[r²SCAN+rVV10] bare Ir(111), O atom (bonded to 3 Ir of the surface; accepting an H bond from O) of reacted H2O2 (split into H2O (on Ir) and O (on Ir)), coverage 0.98 per nm² (remark: other products may be lower): min. O-Ir bond length (to surface) = 2.03 angstrom, longest O–Ir bond length to the surface = 2.08 angstrom, H···A distance as acceptor A in O–H···A = 2.25 angstrom, height above the topmost non-hydrogen atom of the adsorbate-free surface = 1.3 angstrom